First-principles data

gaseous CoBr, name: cobalt monobromide; binary-encounter-Bethe (BEB) theory on Hartree-Fock orbitals with an ωB97M-V threshold (remark: not checked against measurements; its ionization threshold is unsure; Hartree-Fock's electronic state may differ from DFT's); total electron-impact ionization cross section at 70 eV 7.48 Å²; total electron-impact ionization cross section at 100 eV 7.07 Å²; total electron-impact ionization cross section at 200 eV 5.55 Å²; total electron-impact ionization cross section at 500 eV 3.35 Å²; total electron-impact ionization cross section at 1000 eV 2.08 Å²
P substituting for Al at the coincidence interface of Al3Sc(111) with Ru(0001), one solute atom per 0.87 nm², matched at 3:13 surface cells, rotated by 16.1°, Ru strained by 2.7% and 2.7%; r²SCAN (remark: not checked against measurements; an idealized interface, with no sites tried inside the Ru; the conductor would break within itself first); free-surface segregation energy from a substitutional site in bulk Al3Sc (negative if bound) (solute on the Ru fracture surface) -1.59 eV
Mn-for-Hf substitution in a freestanding 1T-phase HfS2 monolayer; rev-vdW-DF2; most stable charge with Fermi level in mid gap 0.00 e
Cr–Zr pair (neutral atoms, isolated), pair energy minus the sum of the isolated-atom energies, lowest state found; scalar-relativistic ωB97M-V (remark: not checked against measurements); interaction energy (1.2 Å apart) 35.11 eV; interaction energy (1.3 Å apart) 20.05 eV; interaction energy (1.4 Å apart) 11.05 eV; interaction energy (1.5 Å apart) 5.812 eV; interaction energy (1.6 Å apart) 2.781 eV; interaction energy (1.8 Å apart) 0.162 eV
gas-phase reaction HfCl3(NHiPr) → HfHCl3 + HN=CMe2; PBE0-D3(BJ); magnitude of the transition state's imaginary frequency 204 cm-1; C-H distance in the transition state (breaking bond) 1.932 Å; Hf-N distance in the transition state (breaking bond) 2.236 Å; Hf-H distance in the transition state (forming bond) 1.869 Å
wurtzite Al0.67Sc0.33N with 8.33% Y on the cation sublattice, film orientation (0001), -2% biaxial strain, single quasi-random Al28Sc16Y4N48 supercell, mono-domain; r²SCAN+rVV10 (remark: this method missed its lab check); piezoelectric constant d33,f of a clamped film (along its normal) 8.40 pm/V
gas-phase dissociation InO⁺ (in loosely held pieces) → In + O⁺; ωB97M-V//ωB97X-D3(BJ) (remark: not checked against measurements; unsure, as CCSD(T) disagrees); dissociation energy at 0 K 8.23 eV
a free-standing (100) film of 12 cation layers cut from antipolar orthorhombic (Pbca) Hf0.5Zr0.5O2, indexed on a 10.0 × 5.2 × 5.1 Å cell, Hf and Zr in alternate planes, bare; one-shot HSE06 on r²SCAN+rVV10 orbitals and geometries (remark: this method missed its lab check; the k-mesh can miss a band edge); ionisation energy (from the bulk band edge, mean of both faces) 8.55 eV
pristine p(2×2)-reconstructed Si(100) with buckled dimers, surface Si atom (bonded to 3 Si, and to O of the adsorbate; 0.4 Å below the adsorbate-free surface's top heavy atom) beside intact adsorbed SiMe3(OMe), θ = 0.85 nm⁻²; PBEsol ΔSCF on r²SCAN+rVV10 geometries (remark: its lab check passed, but had no case like this; at best metastable, as a reacted form is lower); core-level Si 2p3/2 binding energy (from the vacuum level of the adsorbate-free surface, calibrated to one measured line) 105.27 eV; core-level Si 2p3/2 binding-energy shift (relative to the substrate's own line) 0.93 eV
aqueous Si-N acid hydrolysis of Si(NH2)3-NH2 (SiN cluster model) with H3O⁺, associative attack at 1 molar etchant, with 3 more water molecules included explicitly; PBE0-D3(BJ)/SMD//B3LYP-D4 (remark: this method missed its lab check); Gibbs energy of the product complex relative to the separated reactants (25 °C) -136.0 kJ/mol
clean copper (111) surface, reaction [C4H9S]* + MoO2Cl2 → Cl* + [C4H9S]MoO2Cl at a full inhibitor layer of butanethiol (bound by BuSH → C4H9S* + ½ H2; 6.1 per nm²), supercell area of 1.48 nm²; r²SCAN+rVV10 (remark: not checked against measurements; a lower path may exist; from a constrained structure, not a true saddle); transition-state energy (relative to the separated reactants) 1.34 eV; activation barrier (from the adsorbed state) 1.89 eV
HF adsorbed on bare θ-TaN(0001), ending in Ta, coverage 1.12 per nm², reacted: split into F (on Ta) and H (on Ta), 1 F-H bond opened; r²SCAN+rVV10 (remark: this method missed its lab check; the surface is metastable, as it has a lower form); reactive adsorption energy from the gas (negative if exothermic) -3.89 eV